* BaPbTiSnO6 (P4/nmm): DFT-PBE mean atomic volume 14 A^3/atom
* OSZn<sub>2</sub> (Cm, monoclinic), under +1.5% shear between [001] and [100]: GLLB-SC electron effective mass m* 0.21 m_e
* S<sub>2</sub>SeSn<sub>3</sub> (C2/m, monoclinic), +2% strain along [001], no Poisson relaxation: rev-vdW-DF2 harmonic average of the effective mass of holes over crystal directions 0.137 m_e, strain energy E<sub>s</sub> 2.365 meV per atom, uniaxial stress (tension positive) 1.564 GPa
* lead zirconium oxide Pb<sub>3</sub>Zr<sub>2</sub>O<sub>7</sub> (I4/mmm, tetragonal), pressure: 3 GPa: DFT-PBEsol electron effective mass m* 0.40 m_e